1. zinc blende GaN with Sr on 4.17% of the cation sites and Ti on 4.17% of the cation sites, stress-free, one quasi-random Ga44Sr2Ti2N48 cell: r2SCAN+rVV10 effective coordination number (ECN) of Ga 4.0, mean bond length at Ga sites 1.950 Å, effective coordination number (ECN) of Ti 3.9, mean bond length at Ti sites 1.927 Å, effective coordination number (ECN) of Sr 4.0, mean bond length at Sr sites 2.333 Å
2. sphalerite-structure GaN:(Sr,Ge) with 25 at.% Sr and 25 at.% Ge relative to all cations, σ = 0, single SQS configuration, Ga24Sr12Ge12N48: r2SCAN+rVV10 effective coordination number (ECN) of Ga 3.6, mean bond length at Ga sites 1.958 Å, effective coordination number (ECN) of Ge 3.8, mean bond length at Ge sites 1.887 Å, effective coordination number (ECN) of Sr 4.0, mean bond length at Sr sites 2.407 Å